Simulation summary

orthorhombic thallium gadolinium silver telluride TlGdAgTe3 [Cmcm, #63]; r2SCAN+rVV10; average volume per atom: 30.8 A^3/atom
orthorhombic BaSeS3 [Pnma, #62]; r2SCAN+rVV10; 11 component of the elastic stiffness tensor in Voigt notation: 37.3 GPa; 12 component of the elastic stiffness tensor in Voigt notation: 13.3 GPa; 13 component of the elastic stiffness tensor in Voigt notation: 25.0 GPa; 22 component of the elastic stiffness tensor in Voigt notation: 83.0 GPa; 23 component of the elastic stiffness tensor in Voigt notation: 22.9 GPa; 33 component of the elastic stiffness tensor in Voigt notation: 63.1 GPa
orthorhombic Ba3Pd2Au3 intermetallic [Cmcm, #63]; DFT (r2SCAN); D(EF): 0.31 per eV per atom
rhombohedral strontium magnesium bismuth iodide SrMgBiI [R-3m, #166]; r2SCAN+rVV10 shifted to the HSE06 gap; computed excess of the optical onset over the energy gap: 0.18 eV; direct absorption edge (α = 10 μm⁻¹): 2.77 eV; direct-transition absorption coefficient α(589 nm): 2.0 per μm; theoretical maximum power conversion efficiency of a 0.5 μm thick solar cell from direct absorption: 19.7 %